| Compound | Space group | Case | Method | Remark | Surface energy γ [J m⁻²] |
|---|---|---|---|---|---|
| (1 0 0) TiCoGeSi surface | Pmn21 | d_slab = 7.6 Å | SevenNet-0 (machine-learned potential) | - | 1.1 |
| InCrO3 | Pnma | (100) surface, 5.4 Å film | DFT-r2SCAN | not the ground state | 1.7 |
| Ti6C5O | C2/m | (010) surface, 9.1 Å film | DFT-PBEsol | - | 4.3 |
| (0 0 1) SrSnS2 surface | P21/m | d_slab = 11.8 Å | DFT-PBEsol | - | 0.4 |
| (10-10) ε-In2S3 surface | - | d_slab = 7.6 Å | DFT-HSE06 | - | 0.2 |
| (1 1 0) NbMo surface | Pm-3m | d_slab = 11.3 Å | PET-OMAD-S (machine-learned potential) | - | 2.7 |
| K5H4F | Immm | (100) surface, 5.9 Å film | HISS | doubtful: it includes the strain energy of another functional's geometry | 0.4 |
| (0 0 1) Sc2SbSe surface | Pmmn | d_slab = 13.8 Å | DFT-PBEsol | - | 1.1 |
| (0 0 1) Au2Ga5 surface | C2/c | d_slab = 7.4 Å | PBEsol+D3(BJ) | doubtful: it includes the strain energy of another functional's geometry | 1.2 |
| Y2Fe3Al | P63/mmc | (10-10) surface, 13.4 Å film | MACE-MPA-0 (machine-learned potential) | - | 1.2 |
| (0 0 1) FeB-type HfSi surface | Pnma | d_slab = 10.4 Å | optB86b-vdW | doubtful: it includes the strain energy of another functional's geometry | 2.6 |
| Ba5Sr4Mg | P4/mmm | (101) surface, 12.9 Å film | DFT-r2SCAN | - | 0.4 |
| LaAs2 | P21/c | (001) surface, 15.2 Å film | DFT-r2SCAN | - | 1.0 |
| (1 1 0) VNi surface | P4/mmm | d_slab = 10.6 Å | WC | doubtful: it includes the strain energy of another functional's geometry | 2.9 |
| (1 0 0) Cd2HgS2Te surface | I-4m2 | d_slab = 10.8 Å | vdW-DF3-opt1 | doubtful: it includes the strain energy of another functional's geometry | 0.4 |
| MgCuInTe3 | Cm | (010) surface, 4.4 Å film | DFT-HSE06 | - | 0.2 |